Calculated properties

WMoS2Te2 [Cm]
functional: r²SCAN+D3(BJ)
mean interlayer distance: 6.875 angstrom